OFR2 run on CoIrNb₂ (No. 166) finished: magnetization M = 0.00 μB/atom
PBEsol run on NiPd4In (Cmmm), at 1.5 GPa finished: magnetization M = 0.11 μB/atom